Computed values

Formula; Case; Method; Result
elementary step CH₃CHC(O)CHC* + O* → CH₃CC(O)CHC* + OH* on Ru(0001); -; rev-vdW-DF2; "C-H separation at the saddle point for the dissociating bond 1.63 Å; forming H-O bond distance at the TS 1.29 Å; absolute value of the transition-state imaginary frequency, frozen slab 1576 cm-1; net QTAIM charge on the adsorbate in the transition state -1.76 e; zero-point energy correction to the forward activation energy -0.18 eV"
reaction Rh(acac)(CO)2* + O* → Rh(CH3C(O)CHC(CH2)O)(CO)2* + OH* on Rh(111) precovered with 5.1 O per nm²; 1.57 nm² cell, acac: acetylacetonate; rev-vdW-DF2; "C-H separation at the saddle point for the dissociating bond 1.47 Å; forming H-O bond distance at the TS 1.15 Å; absolute value of the transition-state imaginary frequency, frozen slab 889 cm-1; net QTAIM charge on the adsorbate in the transition state -0.80 e; zero-point energy correction to the forward activation energy -0.15 eV"
elementary step cyclo[CCH₂CH₂CHCCH₂CH₂CH]* → cyclo[CCH₂CH₂CHCCHCH₂CH]* + H* on the Ir(111) surface; -; rev-vdW-DF2; "C-H separation at the saddle point for the dissociating bond 1.51 Å; absolute value of the transition-state imaginary frequency, frozen slab 734 cm-1; net QTAIM charge on the adsorbate in the transition state -0.35 e; zero-point energy correction to the forward activation energy -0.11 eV"
reaction Mo(CH2CHCH2)Cp(CO)2* → Mo(CH2CHCH)Cp(CO)2* + H* on Mo(110) precovered with 1.1 (Cp) per nm²; surface cell area 1.75 nm²; rev-vdW-DF2; "C-H separation at the saddle point for the dissociating bond 1.61 Å; absolute value of the transition-state imaginary frequency, frozen slab 982 cm-1; net QTAIM charge on the adsorbate in the transition state -3.08 e; zero-point energy correction to the forward activation energy -0.14 eV"